{"compound": "CGe5Si5Sn", "space_group": "Pm, #6", "method": "LAK", "remark": "doubtful: it includes the strain energy of another functional's geometry", "mixing enthalpy with respect to Pm SnSi5Ge6 and Pm SnSi5C6 [meV atom⁻¹]": 226.1}